Simulation summary

adsorbate-free Ru(0001), Se atom (bonded to 3 Ru of the surface) of reacted H2Se (split into Se (on Ru) and 2 × H (on Ru)), coverage 0.99 per nm²
functional: r2SCAN+rVV10
remark: other products may be lower
smallest r(Se–Ru) to a substrate atom: 2.43 angstrom
maximum Se–Ru bond distance to the substrate: 2.45 angstrom
height relative to the topmost heavy atom of the surface before adsorption: 1.9 angstrom